* SiC in P63mc, Cu on Si's site at the threading edge (a-type) dislocation, 4H polytype, Burgers vector 1/3⟨11-20⟩, line along [0001], glide plane (1-100), lowest core structure found, one defect per 10.1 Å of line: r²SCAN (remark: this method missed its lab check in Si; may not be converged with the cell's size; a better reconstructed core would probably bind less) binding energy to the dislocation (positive if they attract, Fermi level 0.69 eV above the valence band) 2.82 eV, binding energy to the dislocation (positive if they attract, Fermi level 1.38 eV above the valence band) 2.93 eV